First-principles data

At the r2SCAN level, Sr3CaZr4O12 (space group P-42m) shows an E_form of -3.6 eV atom⁻¹.
According to PBEsol, the (010) facet of monoclinic gadolinium disilicate (Gd2Si2O7) (space group P21/c) (11.0 Å film) has an EA of 3.2 eV.
At the r2SCAN level, IrGe4 (space group Ccce) shows an E_form of 0.0 eV atom⁻¹.
According to r2SCAN, a neutral Ag vacancy (next to 8 Ag and 4 Al) in Ag3Al (space group C2/c) (32-atom cell, Ag-rich) has a defect formation enthalpy ΔHf of 0.8 eV.
According to r2SCAN, the (11-20) facet of hexagonal HfAuAl intermetallic (space group P-6m2) (4.4 Å film) has a calculated bandgap of 0.0 eV.
At the PBEsol level, triclinic lead cadmium tin sulfide (Pb3CdSn2S6) (space group P-1) shows an a of 4.098 Å, a unit-cell edge length b of 8.193 Å and a c-axis lattice parameter of 9.133 Å.
At the LDA level, a neutral missing In atom (next to 3 N) in orthorhombic In5N2PAs2 (space group Imm2) (30-atom cell) shows a density of states N(E) averaged over approximately EF ± 0.4 eV of 0.334 states/eV per atom.
At the HSE06 level, S substituting for O (site 5 of 5) in Y2Si2O7 (space group P21/m) (1 in 28) shows an energy of substitution of 3.8 eV.
At the PET-OMat-S (machine-learned potential) level, Ag4Hg2SeSI4 (space group Cm) shows a S-wave velocity of the polycrystalline material of 1.012 km/s and a Debye temperature ΘD from the average sound velocity of 104.8 K.
According to HSE06, a neutral native N interstitial in monoclinic Sr6N2OF3 (space group C2/m) (36-atom cell, from the pure elements) (remark: doubtful: it includes the strain energy of another functional's geometry) has a defect formation enthalpy ΔHf of -3.7 eV.
According to optPBE-vdW, orthorhombic CoPt2 intermetallic (space group Cmcm) (remark: doubtful: it includes the strain energy of another functional's geometry) has an E_form of 0.0 eV atom⁻¹.
According to HSE12s, a neutral S antisite on the P site in a sheet of AlPSiS (48-atom cell) (remark: doubtful: the cell's symmetry or starting geometry may have kept it from a lower structure) has an IP of 4.5 eV.
At the BEEF-vdW level, cubic PdNi4In intermetallic (space group F-43m) (remark: doubtful: it includes the strain energy of another functional's geometry) shows an E_form of -0.1 eV atom⁻¹.
According to rVV10, a neutral missing Fe atom in cubic FeK2O6I (space group Fm-3m) (40-atom cell, from the pure elements) (remark: not the ground state; doubtful: it includes the strain energy of another functional's geometry) has a defect formation enthalpy ΔHf of 5.3 eV.
According to r2SCAN, InGa4P4Sb (space group Imm2) has an a of 3.985 Å, a unit-cell edge length b of 20.22 Å and a c-axis lattice parameter of 5.647 Å.
At the LDA level, In on the Cu site in L12 Cu3Au (1 in 24) shows a density of states N(E) averaged over approximately EF ± 0.4 eV of 0.279 states/eV per atom.
At the r2SCAN level, trigonal TiWSiC3 (space group P3m1) shows an a of 3.178 Å and a c-axis lattice parameter of 8.299 Å.
At the r2SCAN level, the (010) facet of orthorhombic AuAsTe (space group Pnma) (9.0 Å film) shows an IP of 4.9 eV.
According to r2SCAN+SOC, the (10-10) facet of hexagonal La2Cu3Al intermetallic (space group P63/mmc) (9.6 Å film) (remark: doubtful: it includes the strain energy of another functional's geometry) has a surface energy σ of 1.0 J/m2.
According to LDA, the (110) facet of cubic Ir2ZnAl intermetallic (space group Fm-3m) (12.7 Å film) has a work function of 5.3 eV.
According to rev-vdW-DF2, the (001) facet of orthorhombic tungsten molybdenum silicide (WMo2Si6) (space group Fmmm) (13.6 Å film) (remark: doubtful: it includes the strain energy of another functional's geometry) has a surface energy σ of 2.5 J/m2.
According to B3LYP, W on the Ti site in ramsdellite titania (1 in 8) has a calculated largest gap near EF of 2.684 eV and a total spin magnetic moment of the cell of 2 μ_B. Measurements on undoped TiO2 (phase not stated) find a band gap of 3.2 eV.
According to PBEsol, tetragonal CuIn intermetallic (space group P4/mmm) has an a of 3.012 Å, a c-axis lattice parameter of 3.686 Å, a mass density of 8.859 g/cm^3, an average distance from each atom to its closest neighbor of 2.816 Å and an average distance from Cu to its 12 nearest neighbors of 2.881 Å.
At the LDA level, an ultrathin sheet of rhombohedral Ca2SCl2 (space group R-3m) (3 layers) shows a calculated bandgap of 3.6 eV.
At the HISS level, MgCd3Se3Te (space group P3m1) shows a calculated smallest direct gap of 1.481 eV.
At the AM05 level, rhombohedral thallium gallium fluoride (TlGaF6) (space group R-3) shows a calculated largest gap near EF of 2.935 eV and a calculated energy gap between occupied and unoccupied states of 2.935 eV.
At the r2SCAN+rVV10 level, monoclinic GaIn2BSb4 (space group Pm) (remark: doubtful: it includes the strain energy of another functional's geometry) shows a mixing enthalpy with respect to P3m1 InBSb2 and P3m1 InGaSb2 of 0.949 meV/atom.
At the sX-LDA level, Mg7Au2In (space group I4/mmm) shows a density of states N(E) averaged over approximately EF ± 0.4 eV of 0.340 states/eV per atom.
According to r2SCAN, rhombohedral hafnium zirconium molybdenum carbide (HfZr2MoC4) (space group R3m) has an a of 3.252 Å and a c-axis lattice parameter of 31.82 Å.
According to PBEsol, the (11-20) facet of rhombohedral Al2NP (space group R3m) (3.5 Å film) has an IP of 5.9 eV.
At the LDA level, Hg substituting for Tl in Na2TlInS4 (space group P2/m) (1 in 4) (remark: doubtful: the moment doesn't fit the electron count, so bands are partly filled on this k-mesh) shows a total spin magnetic moment of the cell of 0.528 μ_B and a largest local magnetic moment (spin contribution) of 0.051 μ_B.
According to r2SCAN, Si substituting for Al (next to 6 Al, 2 Cu and 4 W) in W2RuCuAl4 (space group Pmm2) (1 in 16) has an a of 2.944 Å, a unit-cell edge length b of 4.320 Å, a c-axis lattice parameter of 8.905 Å, an average distance from the dopant site to its 12 nearest neighbors of 2.735 Å and an atomic volume change ΔΩ/Ω0 of -0.520 %.